Computed values

MoO(OH)Cl2_ads on molybdenum (111)
functional: rev-vdW-DF2
remark: some starts fell apart, so it may be short-lived
shortest molybdenum-molybdenum bond from adsorbate to surface: 2.54 Å
minimum adsorbate–surface Cl–Mo distance: 2.52 Å
minimum adsorbate–surface O–Mo distance: 2.01 Å
r_max(Mo–Cl), adsorbate-internal bonds: 2.65 Å
r_max(Mo–O), adsorbate-internal bonds: 2.15 Å
intra-adsorbate O–H bond length: 0.98 Å